Within DFT-PBEsol, N_{Ge} in germanium (tetrahedral Td configuration in the +1 charge state, lattice fixed at experimental values) is found to have a mean N–Ge distance over 4 neighbors of the defect N atom in a 64-site cell with one k-point of 2.126 angstrom.